Simulation summary

r2SCAN meta-GGA predicts that an O atom (bonded to 3 In and 1 Zn at 2.04 to 2.19 Å) in a-In-Zn-O (cation ratio In:Zn = 5:1) (undefected host, quenched structure no. 4) (remark: such values missed their lab check; a learned potential made the glass) has a nuclear quadrupole coupling constant C_Q of ¹⁷O of 2.15 MHz and a η$_Q$ of 0.84.
r²SCAN+rVV10 gives a C atom (in CH3Al; bonded to 3 H and Al) of the adsorbed product of the step AlMe2* → AlMe* + Me* (earlier: AlMe3 monomer dissociates at its bond to Me) on bare Al(111) slab (adsorption density 0.91 nm⁻²) (remark: the product may have lower forms) a bond length d(C-H) of 1.09 Å, a bond length d(C-Al) of 1.95 Å and a vertical distance above the highest heavy atom of the adsorbate-free surface of 3.9 Å.
ωB97X-D3(BJ) gives the saddle point for gas-phase formation of Al(GeH₂Cl)Cl₂ from AlCl₃ and GeH₂ by insertion (singlet path, step 2 of 2) a magnitude of the imaginary vibrational frequency of 59 cm^-1 and a net Hirshfeld charge on the first reactant moiety of -0.12 e.
RPBE on r²SCAN+rVV10 geometries predicts that a short-circuited metal-ferroelectric-metal capacitor with (001)-oriented Pca21 Hf$_{0.5}$Zr$_{0.5}$O$_2$ and RuAl(110) electrodes (8 cation planes thick, ordered alloy, CsCl-type RuAl strained to the film, abrupt single-domain model, polarization referenced to cubic fluorite, 1/2 N added per outermost cation at the top interface, P pointing away from the top interface) (remark: not checked against measurements; includes any change in the interface's reconstruction) has an energy relative to the stoichiometric interface (N$_2$ reference at 0 K, uncorrected) of -0.25 eV per N added.